Calculated properties

| Compound | Symmetry | Functional | Wavelength (dip in reflectance) [nm] | Reflectance (dip in reflectance) [%] |
|---|---|---|---|---|
| KLiLaTe$_{4}$ | P4/nmm | r²SCAN+rVV10 | 540 | 17 |
| Mn$_{2}$ZrNbO$_{8}$ | Cmmm | r²SCAN+U | 460 | 21 |
| La$_{2}$RhZn$_{2}$ | C2/m | r2SCAN | 510 | 48 |
| Nb$_{4}$ZnInC$_{2}$ | P$\bar{6}$m2 | r2SCAN | 540 | 45 |